Computed values

With HSE06, we obtain for BiCrO6Ta (Cmm2) a calculated band gap of 0.84 eV.